First-principles data

With HSE06 ΔSCF on r2SCAN+rVV10 geometries, we obtain for an O atom (bonded to Ru, and to Hf of the surface) of intact adsorbed RuO4 on aminated monoclinic HfO2(001) with 3.8 × 10¹⁴ cm⁻² bridging NH2 and 3.8 × 10¹⁴ cm⁻² bridging OH (adsorbed at a surface density of 0.95 × 10¹⁴ per cm²) (remark: its lab check passed, but had no case like this; the surface is metastable, as it has a lower form; less sure, as electrons probably drifted into a level that the hole pulls down) an EB(O 1s) (adsorbate-free surface E_vac = 0, calibrated to one experimental line) of 537.03 eV and an EB(O 1s) − EB(substrate O 1s) of 2.33 eV.

With PBEsol ΔSCF on r2SCAN+rVV10 geometries, we obtain for a surface O atom (bonded to H and Si, and to Hf of the adsorbate; level with the adsorbate-free surface's top heavy atom) beside the adsorbed product of the step O-HfCl3* + Me2NNH2 → O-HfCl2(NHNMe2)* + HCl (earlier: HfCl4 binds at O-H and loses Cl as HCl) on α-cristobalite SiO2(101) surface with 4.9 single silanol groups per nm² (adsorbed at a surface density of 0.61 × 10¹⁴ per cm²) (remark: its lab check passed, but had no case like this; the product may have lower forms) an EB(O 1s) (adsorbate-free surface E_vac = 0, calibrated to one experimental line) of 539.08 eV and an EB(O 1s) − EB(substrate O 1s) of 1.14 eV.

With PBEsol ΔSCF on r2SCAN+rVV10 geometries, we obtain for a surface O atom (bonded to 2 Al; accepting an H bond from N; 2.4 Å below the adsorbate-free surface's top heavy atom) beside reacted Mo(NtBu)2(NMe2)2 (turned into C12H31MoN4 (with H from the slab, on O)) on amorphous Al2O3 with a surface OH density of 7.2 nm⁻² (adsorbed at a surface density of 0.45 × 10¹⁴ per cm²) (remark: its lab check passed, but had no case like this; one small patch, and a learned potential made the glass; the surface is metastable, as it has a lower form; other products may be lower) an EB(O 1s) (adsorbate-free surface E_vac = 0, calibrated to one experimental line) of 535.44 eV and an EB(O 1s) − EB(substrate O 1s) of -0.60 eV.

With r2SCAN ΔSCF on r2SCAN+rVV10 geometries, we obtain for a surface O atom (bonded to 4 La; 3.4 Å below the adsorbate-free surface's top heavy atom) beside reacted ClF3 (split into ClF2 (on La) and F (on La)) on La2O3(0001) (hexagonal, hydroxylated, 10.0 OH/nm²) (adsorbed at a surface density of 0.83 × 10¹⁴ per cm²) (remark: its lab check passed, but had no case like this; one of several forms of this termination; the surface is metastable, as it has a lower form; other products may be lower; a little less sure, as it converged slowly) an EB(O 1s) (adsorbate-free surface E_vac = 0, calibrated to one experimental line) of 531.80 eV.

Calculations on a surface O atom (bonded to 3 Zr, and to Al of the adsorbate; 0.9 Å below the adsorbate-free surface's top heavy atom) beside the adsorbed product of the step O-H* + AlMe2Cl → O-AlMeCl* + CH4 on ZrO2(-111) (monoclinic, hydroxylated, bridging OH at 4.5 nm⁻²) (adsorbed at a surface density of 0.75 × 10¹⁴ per cm²) with r2SCAN ΔSCF on r2SCAN+rVV10 geometries (remark: its lab check passed, but had no case like this; the product may have lower forms) yield an EB(O 1s) (adsorbate-free surface E_vac = 0, calibrated to one experimental line) of 534.92 eV, an EB(O 1s) − EB(substrate O 1s) of 0.26 eV, an O 1s XPS shift due to initial-state effects, measured from the substrate's own peak of -0.06 eV and an O 1s XPS shift due to final-state effects, measured from the substrate's own peak of 0.32 eV.

Calculations on an O atom (in CHO2; bonded to C, and to Zn of the surface; one of 2 alike) of the adsorbed product of the step OH* + HCOOH → O2CH* + H2O on hydroxylated wurtzite ZnO(0001), with 5.6 bridging OH per nm² (coverage 0.92 per nm²) with r2SCAN ΔSCF on r2SCAN+rVV10 geometries (remark: the slab has an unscreened polarization field; the slab's own field lowers the top's lines by roughly 0.2 eV against the substrate's; the product may have lower forms) yield an EB(O 1s) (adsorbate-free surface E_vac = 0, calibrated to one experimental line) of 535.61 eV, an EB(O 1s) − EB(substrate O 1s) of 2.33 eV and an O 1s XPS shift due to initial-state effects, measured from the substrate's own peak of 1.04 eV.

Calculations on a surface O atom (bonded to Ga, and to Si of the adsorbate; 0.5 Å above the adsorbate-free surface's top heavy atom) beside reacted SiH2I2 (split into SiH2 (on O) and 2 × I (on Ga)) on bare (010) face of beta-Ga2O3 (adsorbed at a surface density of 0.73 × 10¹⁴ per cm²) with r2SCAN ΔSCF on r2SCAN+rVV10 geometries (remark: its lab check passed, but had no case like this; the surface is metastable, as it has a lower form; other products may be lower) yield an EB(O 1s) (adsorbate-free surface E_vac = 0, calibrated to one experimental line) of 537.31 eV, an EB(O 1s) − EB(substrate O 1s) of 0.97 eV, an O 1s XPS shift due to initial-state effects, measured from the substrate's own peak of 0.61 eV and an O 1s XPS shift due to final-state effects, measured from the substrate's own peak of 0.36 eV.

With PBEsol ΔSCF on r2SCAN+rVV10 geometries, we obtain for a surface O atom (bonded to H and 2 Ti; donating an H bond to O; 1.2 Å below the adsorbate-free surface's top heavy atom; one of 2 alike) beside the adsorbed product of the step O-H* + Zr(NMe2)4 → O-Zr(NMe2)3* + HNMe2 on hydroxylated anatase TiO2(001) surface (4.7 terminal OH/nm²) (adsorbed at a surface density of 0.78 × 10¹⁴ per cm²) (remark: its lab check passed, but had no case like this; the real surface's full reconstruction is left out; the product may have lower forms) an EB(O 1s) (adsorbate-free surface E_vac = 0, calibrated to one experimental line) of 536.55 eV and an EB(O 1s) − EB(substrate O 1s) of 0.87 eV.